Computed values

tetragonal GeBiSbS4 [I-4m2, tetragonal] was studied in PBEsol, where its crystal density equals 5.410 g/cm3, its mean nearest-neighbour distance equals 2.689 Å, its a-axis lattice constant equals 5.477 Å, its c-axis length equals 10.88 Å and its average distance from the S site to the atoms in its nearest-neighbour shell equals 2.733 Å.
Within PBE, orthorhombic Sb2SiO5 [Cmc2_1, orthorhombic] is found to have a crystal density of 5.218 g/cm3, a mean nearest-neighbour distance of 1.838 Å, an a-axis lattice constant of 15.50 Å, a b-axis length of 5.356 Å, a c-axis length of 5.391 Å and a ⟨d⟩ from the Sb site to its 6 NNs of 2.353 Å.
Within PBEsol, GeTiO2Se [Pmm2] is found to have a crystal density of 4.945 g/cm3, a mean nearest-neighbour distance of 2.093 Å, an a-axis lattice constant of 3.769 Å, a b-axis length of 5.206 Å, a c-axis length of 3.961 Å and a ⟨d⟩ from the Ge site to its 2 NNs of 2.540 Å.
orthorhombic Na2CoGeO4 [Pmn2_1, orthorhombic] (alternating spin-up and spin-down (001) planes) was studied in PBEsol, where its crystal density equals 3.758 g/cm3 and its mean nearest-neighbour distance equals 1.921 Å.
Within PBE+D3(BJ), trigonal SbTaAs2Cl2 [P3m1, trigonal] is found to have a crystal density of 6.418 g/cm3, a mean nearest-neighbour distance of 2.684 Å, an a-axis lattice constant of 3.479 Å, a c-axis length of 12.92 Å and a ⟨d⟩ from the Ta site to its 6 NNs of 2.592 Å.
cubic Cs2PtAuH6 [Fm-3m, cubic] was studied in PBE, where its crystal density equals 6.486 g/cm3, its mean nearest-neighbour distance equals 2.077 Å, its a-axis lattice constant equals 8.793 Å and its average distance from the H site to the atoms in its nearest-neighbour shell equals 1.678 Å.
Within PBEsol, Ag2MgZnH6 [Fm-3m] is found to have a crystal density of 5.273 g/cm3, a mean nearest-neighbour distance of 1.952 Å, an a-axis lattice constant of 7.321 Å and a ⟨d⟩ from the Ag site to its 12 NNs of 2.589 Å.
Within r2SCAN, cubic Ge3N4 [I-43d, cubic] is found to have a crystal density of 5.755 g/cm3, a mean nearest-neighbour distance of 1.847 Å, an a-axis lattice constant of 6.812 Å and a ⟨d⟩ from the Ge site to its 4 NNs of 1.847 Å. In experiments on Ge3N4 (hexagonal), the density is 5.25 g/cm³ (powder, 298 K).
Within PBEsol, tetragonal Sr2HfTiO6 [I4/m, tetragonal] is found to have a crystal density of 6.549 g/cm3, a mean nearest-neighbour distance of 2.095 Å, an a-axis lattice constant of 5.599 Å, a c-axis length of 8.050 Å and a ⟨d⟩ from the Ti site to its 6 NNs of 1.959 Å.
trigonal ordered In0.75Al0.25P [P3m1, trigonal] was studied in PBEsol, where its crystal density equals 4.270 g/cm3, its mean nearest-neighbour distance equals 2.473 Å, its a-axis lattice constant equals 4.074 Å, its c-axis length equals 13.40 Å and its average distance from the P site to the atoms in its nearest-neighbour shell equals 2.498 Å.
Within LDA, α-cristobalite SiO2 [P41212] is found to have a crystal density of 2.359 g/cm3, a mean nearest-neighbour distance of 1.613 Å, an a-axis lattice constant of 4.957 Å, a c-axis length of 6.885 Å and a minimum nearest-neighbour distance for Si of 1.613 Å. As measured, it has a density of 2.26 g/cm³ (cristobalite, X-ray density, phase in fly ash sintered at 1200 C, X-ray diffraction) and a = 4.969, c = 6.925 Å (α-cristobalite).
Within r2SCAN, hexagonal Cs2SnPCl [P-6m2, hexagonal] is found to have a crystal density of 3.560 g/cm3, a mean nearest-neighbour distance of 3.139 Å, an a-axis lattice constant of 4.656 Å, a c-axis length of 11.20 Å and a ⟨d⟩ from the Sn site to its 3 NNs of 2.688 Å.
Within PBEsol, CsCl-type YRh (-1.5% [001] uniaxial strain) is found to have a crystal density of 8.255 g/cm3, a mean nearest-neighbour distance of 2.927 Å, a shortest Y–neighbor distance in the first coordination shell of 2.927 Å, a largest Y–ligand distance in the first coordination shell of 2.927 Å and a ⟨ε_⊥⟩ of 0.648 %.
CsCl-type RbCl ((110) in-plane biaxial strain of +1%) was studied in PBEsol, where its crystal density equals 3.375 g/cm3, its mean nearest-neighbour distance equals 3.361 Å, its shortest Rb–neighbor distance in the first coordination shell equals 3.361 Å, its largest Rb–ligand distance in the first coordination shell equals 3.400 Å and its (110) out-of-plane strain equals -0.742 %. When unstrained RbCl (cubic, Fm-3m) is measured, the density is 2.76 g/cm³ (298 K).
Mg6PAs3 [R-3m] was studied in PBEsol, where its crystal density equals 2.916 g/cm3, its mean nearest-neighbour distance equals 2.614 Å, its a-axis lattice constant equals 8.591 Å, its c-axis length equals 10.73 Å and its ⟨d⟩ from the Mg site to its 4 NNs equals 2.649 Å.
Within PBEsol, tetragonal ordered Sc0.5Ga0.5N [P4/mmm, tetragonal] is found to have a crystal density of 5.660 g/cm3, a mean nearest-neighbour distance of 2.182 Å, an a-axis lattice constant of 3.086 Å, a c-axis length of 4.397 Å and a ⟨d⟩ from the Ga site to its 6 NNs of 2.187 Å.
Within LDA, rhombohedral LiAlO2 [R-3m, rhombohedral] is found to have a crystal density of 2.875 g/cm3, a mean nearest-neighbour distance of 1.780 Å, an a-axis lattice constant of 2.848 Å, a c-axis length of 16.27 Å and a ⟨d⟩ from the Li site to its 2 NNs of 1.736 Å. Experimentally, it has a density of 3.41 g/cm³ (α) and a = 2.801, c = 14.214 Å (α, NaHF2 type).
Within PBE, orthorhombic CaZrSn2Si2 [Imm2, orthorhombic] is found to have a crystal density of 4.929 g/cm3, a mean nearest-neighbour distance of 2.747 Å, an a-axis lattice constant of 3.667 Å, a b-axis length of 3.825 Å, a c-axis length of 20.42 Å and an average distance from the Sn site to the atoms in its nearest-neighbour shell of 2.689 Å.
SnMoSe4 [P2/m] was studied in rev-vdW-DF2, where its crystal density equals 6.253 g/cm3, its mean nearest-neighbour distance equals 2.580 Å, its a-axis lattice constant equals 5.727 Å, its b-axis length equals 3.561 Å, its c-axis length equals 6.918 Å and its β angle of the conventional unit cell equals 92.97 degrees.
Within r2SCAN, CO2 [P6222] is found to have a crystal density of 3.036 g/cm3, a mean nearest-neighbour distance of 1.384 Å, an a-axis lattice constant of 4.246 Å, a c-axis length of 4.623 Å and a ⟨d⟩ from the C site to its 4 NNs of 1.384 Å. Measurements on CO2 (solid, Pa-3) find a density of 1.53 g/cm³.
orthorhombic Pb4Mn4PAs3 [Pmm2, orthorhombic] was studied in PBEsol, where its crystal density equals 9.042 g/cm3, its mean nearest-neighbour distance equals 2.558 Å, its a-axis lattice constant equals 3.726 Å, its b-axis length equals 4.222 Å, its c-axis length equals 15.23 Å and its average distance from the Pb site to the atoms in its nearest-neighbour shell equals 3.347 Å.
PbSrZr2O6 [Fm-3m] was studied in LDA, where its crystal density equals 6.862 g/cm3, its mean nearest-neighbour distance equals 2.225 Å, its a-axis lattice constant equals 8.217 Å and its ⟨d⟩ from the Zr site to its 6 NNs equals 2.054 Å.
tetragonal CdSnSe2 [P4mm, tetragonal] was studied in rev-vdW-DF2 (remark: doubtful), where its crystal density equals 5.933 g/cm3.
rhombohedral BaSnPCl [R3m, rhombohedral] was studied in PBEsol, where its crystal density equals 4.346 g/cm3, its mean nearest-neighbour distance equals 2.904 Å, its a-axis lattice constant equals 4.239 Å, its c-axis length equals 23.75 Å and its ⟨d⟩ from the Ba site to its 6 NNs equals 3.091 Å.